DFT results

With HSE, we obtain for Cl_Se (6-fold site) in a sheet of bismuth selenide (under +1% of biaxial strain in its plane, 8.33% Cl) (remark: doubtful) a net spin moment of the cell of 0.500 μB and a largest spin moment on one atom of 0.044 μB.